cesium erbium oxide (CsErO<sub>2</sub>) (R-3m, rhombohedral)
functional: r2SCAN meta-GGA
remark: doubtful: it includes the strain energy of another functional's geometry
formation energy: -2.81 eV per atom

K<sub>2</sub>MnGeF<sub>6</sub> (R-3, rhombohedral)
functional: MS-B86bl
net magnetic moment: 0.50 μB per atom

Ta-W-Nb compound Ta<sub>5</sub>WNb<sub>6</sub> (Immm, orthorhombic)
functional: HSEsol
density of states within about 0.4 eV of the Fermi level: 1.032 states/eV per atom

cadmium mercury selenide (CdHgSe<sub>2</sub>) (P4/mmm, tetragonal)
functional: DFT-LDA
density of states within about 0.4 eV of the Fermi level: 0.419 states/eV per atom